Simulation summary

We ran DFT (PBEsol) on Ti6MoCu (I4/mmm) and found that its elastic constant C33 is 171.3 GPa, its elastic constant C44 is 64.20 GPa, its Poisson's ratio ν_H in the Hill approximation is 0.331, its longitudinal wave velocity of the polycrystalline aggregate is 5.853 km/s, its polycrystalline transverse sound velocity is 2.944 km/s and its Θ_D (elastic) is 393.6 K.

When Zn4Se2TeS (Pm, #6) is calculated with HSE06 hybrid DFT, the formation energy referenced to the R3m phases of Zn2SeTe and Zn2SeS is 17.15 meV/atom.

We ran N12 on a neutral Hf vacancy (10-fold site) in a sheet of Hf3Se2 (20-atom cell) and found that its vacuum work function is 3.89 eV.

We ran r2SCAN+SOC on a Mo-for-Sb substitution in Hf4C2SbTe (P-6m2, #187) (site fraction 1/4) and found that its DOS within ~0.4 eV of E_F is 0.325 states/eV per atom.

When B4As3P (P-43m, #215) is calculated with DFT (PBEsol), the enthalpy of formation is -0.12 eV atom⁻¹.

We ran vdW-DF-cx on the (010) surface plane of InAuNiSn (C2/m, #12) (film thickness 6.2 Å) and found that its DOS within ~0.2 eV of E_F is 0.541 states/eV per atom.

When a Ru-for-Co substitution in Zr3Co2PtAl3 (P-62m, #189) (site fraction 1/6) is calculated with optB88-vdW (remark: doubtful: it includes the strain energy of another functional's geometry), the substitution energy is -0.14 eV.

We ran r2SCAN meta-GGA on a Cl-for-C substitution in Hf6CN (P-31c, #163) (dopant: Cl, 16.7%) and found that its DOS within ~0.4 eV of E_F is 0.564 states/eV per atom.

We ran r2SCAN meta-GGA on the (10-10) surface of Cd5ZnTe6 (P31m) (13.6 Å film) and found that its CBM depth below vacuum is 3.71 eV.

When Ca2IrGaO6 (C2/m) is calculated with r2SCAN meta-GGA, the DOS within ~0.4 eV of E_F is 0.321 states/eV per atom, the spin polarization near the Fermi level is -81.44 % and the highest spin magnetic moment among all atomic sites is 1.114 μ_B.

When Ni10InSn5 (Immm) is calculated with HSE06 hybrid DFT, the average volume per atom is 14.0 Å^3/atom.

We ran r2SCAN meta-GGA on a Te-for-S substitution (5-fold site) in Sc3S4 (P-1, #2) (site fraction 1/16) and found that its substitution energy is 2.00 eV.

When a (11-20) slab of TiSe (~8 Å thick, outermost Se replaced by Te) is calculated with rev-vdW-DF2, the vacuum work function is 4.16 eV.

We ran r2SCAN+SOC on a neutral N vacancy (next to 1 Ca, 3 Y and 2 Zr) in CaY3Zr2N6 (C2/m) (36-atom cell, from the pure elements) (remark: doubtful: it includes the strain energy of another functional's geometry) and found that its formation energy is 4.18 eV.

We ran r2SCAN meta-GGA on La4AsPTe2 (Pmm2, #25) and found that its polycrystalline transverse sound velocity is 2.433 km/s and its Θ_D (elastic) is 255.0 K.

We ran HSE06+D3(BJ) on a Ge-for-Bi substitution (site 3 of 4) in BiBr (P-1, #2) (site fraction 1/16) (remark: doubtful: the moment doesn't fit the electron count, so bands are partly filled on this k-mesh) and found that its calculated energy gap between occupied and unoccupied states is 0.000 eV, its total spin magnetic moment of the cell is 0.500 μ_B and its highest spin magnetic moment among all atomic sites is 0.159 μ_B.

When Y6CoSb2 (P-62m) is calculated with r2SCAN meta-GGA, the mass density is 5.729 g/cm^3, the nearest-neighbor distance averaged over all atoms is 3.059 Å, the lattice constant a is 8.253 Å, the c-axis length is 4.108 Å and the mean nearest-neighbour (NN) distance of antimony for a coordination number of 9 is 3.247 Å.

We ran HSE06 hybrid DFT on the (110) surface plane of BaCa2Mg (P4/mmm, #123) (film thickness 11.1 Å) and found that its DOS within ~0.2 eV of E_F is 1.145 states/eV per atom.

When the (100) surface plane of SrLa5Ag6 (Cmmm, #65) (film thickness 8.0 Å) is calculated with WC, the DOS within ~0.2 eV of E_F is 1.060 states/eV per atom.

When an Au-for-Ni substitution (site 3 of 4) in Co3PdNi4 (R3m, #160) (dopant: Au, 25%) is calculated with DFT (PBEsol), the DOS within ~0.4 eV of E_F is 1.191 states/eV per atom, the spin polarization near the Fermi level is -63.76 %, the total spin magnetic moment of the cell is 7.305 μ_B and the highest spin magnetic moment among all atomic sites is 1.857 μ_B.

We ran GAM on the (001) surface plane of monoclinic CoGeO3 (film thickness 4.9 Å) and found that its magnetic moment is 0.60 μB per atom.

When the (100) surface plane of Cu2InAlTe4 (I-42m, #121) (film thickness 12.2 Å) is calculated with r2SCAN+SOC (remark: doubtful: it includes the strain energy of another functional's geometry), the E_surf is 0.56 J/m².

We ran optB88-vdW on a Na-for-Ca substitution (next to 4 Ca and 12 Pt) in Ca3Pt8In (Cm, #8) (site fraction 1/9) (remark: doubtful: it includes the strain energy of another functional's geometry) and found that its substitution energy is 1.56 eV.

We ran r2SCAN meta-GGA on ScTiCo2 (Fm-3m, #225) (remark: doubtful) and found that its magnetic moment is 0.26 μB per atom.